## R-3c AlF3(0001) on P63/mmc WS2(0001)
r2SCAN+rVV10 with HSE06 band edges results
valence band lineup (AlF3 measured from WS2): -7.97 eV
conduction band lineup (AlF3 measured from WS2): 1.27 eV

## Al2Sr3O6 (I4/mmm, #139)
G0W0 with the Bethe-Salpeter equation (from r2SCAN) results
remark: estimated for the indirect exciton, with the direct one at 3.93 eV
theoretical optical band gap (G0W0-BSE): 3.73 eV
experiment: Al2Sr3O6 (Pa-3): band gap 6.3 eV

## Ag(110) on a MgAl2O4(110) substrate
r2SCAN+rVV10 results
remark: this method failed a lab check: work of separation
work of separation: 0.864 J/m²

## a-SiO2 covered by Ba3Pt
r2SCAN with HSE06 band edges results
remark: a learned potential made the glass; doubtful
barrier height ΦBp: 6.54 eV

## CdF2(111) on a PrNbO4(22-1) substrate
r2SCAN+rVV10 results
work of separation: 1.92 J/m²
shortest interatomic distance across the interface: 2.31 angstrom
interfacial dipole shift: -0.111 eV

## ScSi(111) on a NbGa3(112) substrate
r2SCAN+rVV10 results
work of separation: 2.36 J/m²
shortest interatomic distance across the interface: 2.51 angstrom
contact potential difference Φ(ScSi) − Φ(NbGa3): -0.213 eV

## Ir(001) coating on TiO2-terminated SrTiO3(001) (cubic perovskite type)
r2SCAN+rVV10 results
remark: this method failed a lab check: a work of adhesion's change between two substrates
work of separation: 1.96 J/m²
work of adhesion Wad (at most 2γ_metal): 1.96 J/m²
Young's contact angle: 117 deg

## Fd-3m ZnRh2O4(110) on Fm-3m HfO2(110)
r2SCAN+rVV10 results
work of separation: 2.85 J/m²
shortest interatomic distance across the interface: 1.94 angstrom
interfacial dipole shift: 1.40 eV

## monoclinic HfO2(111) on a PbZrO3(100) substrate
r2SCAN+rVV10 results
work of separation: 1.12 J/m²
shortest interatomic distance across the interface: 2.05 angstrom
interfacial dipole shift: 0.253 eV

## I41md TaAs(103) on Fm-3m VN(100)
r2SCAN+rVV10 results
work of separation: 1.23 J/m²
shortest interatomic distance across the interface: 2.13 angstrom
contact potential difference Φ(TaAs) − Φ(VN): 1.18 eV

## Co2Re3Ta3B (P-62m, #189)
r2SCAN results
net spin moment: 0.00 μ_B/atom

## SrCl2(111) on a PbS(111) substrate
r2SCAN+rVV10 results
work of separation: 0.180 J/m²
shortest interatomic distance across the interface: 3.44 angstrom
interfacial dipole shift: 0.206 eV

## Cu2O(110) covered by SnF4(001)
r2SCAN+rVV10 with HSE06 band edges results
valence band lineup (SnF4 measured from Cu2O): -4.55 eV
conduction band lineup (SnF4 measured from Cu2O): -0.955 eV

## CdSrSbF (P4/nmm, #129)
r2SCAN+rVV10 results
E_f: -1.99 eV per atom

## In(101) contact to single-layer GeSe
r2SCAN+rVV10 with HSE06 band edges results
remark: this method failed a lab check: a barrier's change between two contacts, against spectra
barrier height ΦBn: 0.709 eV
barrier height ΦBp: 1.16 eV

## ZrTa2B6 (P6/mmm)
r2SCAN results
bulk elastic modulus: 289 GPa

## ZnTe(111)A contacted by Pt(111), lattice match 4
r2SCAN+rVV10 with HSE06 band edges results
remark: this method failed a lab check: a barrier's change between two metals on one substrate
barrier height ΦBn: 1.61 eV
barrier height ΦBp: 0.420 eV

## LiCl(100) on a RbLaSe2(11-20) substrate
r2SCAN+rVV10 results
work of separation: 0.438 J/m²
shortest interatomic distance across the interface: 2.47 angstrom
interfacial dipole shift: 0.240 eV

## Fm-3m Co2FeAl(110) on Pnma LaGaO3(100)
r2SCAN+rVV10 results
remark: this method failed a lab check: work of separation
work of separation: 1.58 J/m²

## WN(10-10) on a CaS(100) substrate, lattice match 2
r2SCAN+rVV10 results
shortest interatomic distance across the interface: 2.99 angstrom
interfacial dipole shift: 0.129 eV

## MoTe2/PdS2 vdW heterojunction
r2SCAN+rVV10 with HSE06 band edges results
remark: this method failed a lab check: barrier for holes
valence band lineup (PdS2 measured from MoTe2): -1.08 eV

## CdCl2(0001) on a CaZn2P2(0001) substrate
r2SCAN+rVV10 results
work of separation: 0.317 J/m²
shortest interatomic distance across the interface: 2.82 angstrom
interfacial dipole shift: -0.425 eV

## NiF2(100) on a Te2SO7(010) substrate
r2SCAN+rVV10 results
work of separation: 0.345 J/m²
shortest interatomic distance across the interface: 2.04 angstrom
interfacial dipole shift: 1.09 eV

## RbAlF4(111) covered by KF(100), lattice match 2
r2SCAN+rVV10 with HSE06 band edges results
valence band lineup (KF measured from RbAlF4): 2.01 eV
conduction band lineup (KF measured from RbAlF4): 0.753 eV

## Sn2HgHf9 (P42/mmc, #131)
r2SCAN results
cell volume per atom: 21.4 Å^3/atom

## MgSe2(100) contacted by LiGa(110)
r2SCAN+rVV10 with HSE06 band edges results
remark: this method failed a lab check: a barrier's change between two metals on one substrate
barrier height ΦBn: 1.47 eV
barrier height ΦBp: 1.19 eV

## Ta2Mn (I4/mcm)
r2SCAN results
cell volume per atom: 16.1 Å^3/atom

## Pnma Ni2Ge(100) on R-3c Al2O3(11-23)
r2SCAN+rVV10 results
remark: this method failed a lab check: work of separation
work of separation: 1.36 J/m²

## PtSe2/MoS2 vdW heterojunction
HSE06 with r2SCAN's spin-orbit shift results
theoretical bandgap of MoS2: 2.07 eV
theoretical bandgap of PtSe2: 1.74 eV

## Zr5Si3(10-10) on a Co2FeAl(110) substrate
r2SCAN+rVV10 results
work of separation: 3.98 J/m²
shortest interatomic distance across the interface: 2.39 angstrom
contact potential difference Φ(Zr5Si3) − Φ(Co2FeAl): -0.426 eV

## Li2PdO2(001) covered by MgSe(100)
r2SCAN+rVV10 with HSE06 band edges results
valence band lineup (MgSe measured from Li2PdO2): 1.50 eV
conduction band lineup (MgSe measured from Li2PdO2): 0.786 eV

## Ir(100) on a Fe3Si(100) substrate, lattice match 2
r2SCAN+rVV10 results
work of separation: 6.80 J/m²
shortest interatomic distance across the interface: 2.56 angstrom
contact potential difference Φ(Ir) − Φ(Fe3Si): 1.45 eV